First-principles data

According to DFT (PBEsol), Hf substituting for Sr in Sr2CoPdN in P4/mmm (1 in 12) has a substitution energy of -0.73 eV.
At the r2SCAN meta-GGA level, a Ga-on-Sn substitution (GaSn) (site 1 of 4) in SnGe in R3m (1-in-16 replacement) shows a substitution energy of -0.02 eV.
According to r2SCAN meta-GGA, a Ge-on-Si substitution (GeSi) in SrIrSi in P213 (1-in-8 replacement) has a substitution energy of 0.35 eV.
According to r2SCAN-L, In substituting for Zn (8-fold site) in CaCu2Zn9 in P6/mmm (1 in 27) (remark: doubtful: it includes the strain energy of another functional's geometry) has a substitution energy of -0.09 eV.
At the HSE06 hybrid DFT level, a Sn-on-Al substitution (SnAl) in YSc2Al in P4mm (1-in-8 replacement) shows a substitution energy of -0.45 eV.
According to vdW-DF2, a Ti-on-Ta substitution (TiTa) (site 2 of 7) in Ta15Nb in Cmmm (1-in-45 replacement) (remark: doubtful: it includes the strain energy of another functional's geometry) has a substitution energy of 0.09 eV.
According to DFT (PBEsol), a Ga-on-Si substitution (GaSi) in NiSiP2 in P3m1 (1-in-9 replacement) has a substitution energy of 0.15 eV.
According to HSE06 hybrid DFT, an In-on-Zn substitution (InZn) in AuCu4Zn4 in I4/mmm (1-in-12 replacement) (remark: doubtful) has a substitution energy of 0.38 eV.